Calculated properties

Calculations on [TaOF₂(OH)₂(H₂O)]⁻(aq) (geometry: distorted octahedral, multiplicity: 1) with B3LYP-D4/C-PCM with no outer waters yield a bond distance R(Ta–F) of 1.996 Å, a Ta–O_oxo distance of 1.772 Å, a Ta–OH distance of 1.990 Å and a Ta–OH2 bond length of 2.440 Å.